1. rhombohedral NdOF, electron transport: r²SCAN+SOC Seebeck coefficient α for a doping density of 1e+18/cm³ at 900 K -742 μV K⁻¹, Seebeck coefficient α for a doping density of 1e+19/cm³ at 900 K -543 μV K⁻¹, Seebeck coefficient α for a doping density of 1e+20/cm³ at 900 K -345 μV K⁻¹, Seebeck coefficient α for a doping density of 1e+21/cm³ at 900 K -148 μV K⁻¹